Calculations on Zn2SnO4 (P4122) with Ce on 6.25% of the Sn sites (7.7×10²⁰ cm⁻³) (periodic array of neutral dopants, at the undoped r2SCAN lattice, no spin-orbit coupling) with LAK on r²SCAN geometries (remark: not checked against measurements) yield a mean energy of the Ce f level in the conduction band (above the valence band edge) of 2.88 eV, a bottom of the Ce f level in the conduction band (above the valence band edge) of 2.66 eV, a top of the Ce f level in the conduction band (above the valence band edge) of 3.19 eV, a filling of the Ce f level in the conduction band of 0.0 % and a share on Ce of the Ce f level in the conduction band of 91 %. With HSE, we obtain for a tin–gold defect pair (Sn_{Si}–Au_{Si}) in diamond cubic silicon (space group Fd-3m) (charge +1, spin 1, about C3v symmetry, nucleus: Si with 3 Si at 2.34 to 2.36 Å and 1 Au at 2.42 Å, 2.42 Å from the atom with the most spin, mean of 3 alike) (remark: the ground state is unsure) a N↑ − N↓ in the atom's Voronoi cell of 0.252 electrons, a PAW-sphere s spin population of the atom of 0.009 electrons, a PAW-sphere p spin population of the atom of 0.095 electrons and a d-orbital spin population in the atom's PAW sphere of 0.004 electrons. With HSE06 on r²SCAN geometries, we obtain for a Zn atom (bonded to 5 O at 1.95 to 2.22 Å) in a-In–Ga–Zn–O with cation ratio In:Ga:Zn = 1:4:1 (no defects, quench #4) (remark: such values missed their lab check; a learned potential made the glass) a ⁶⁷Zn NMR quadrupolar coupling parameter C_Q of 21.2 MHz. Calculations on an O atom (bonded to 1 In, 1 Ga and 2 Zn at 1.98 to 2.16 Å) in a-In–Ga–Zn–O with cation ratio In:Ga:Zn = 5:1:3 (no defects, quench #5) with HSE06 on r²SCAN geometries (remark: such values missed their lab check; a learned potential made the glass) yield a ¹⁷O quadrupole coupling C_Q (eQV_zz/h) of 2.34 MHz.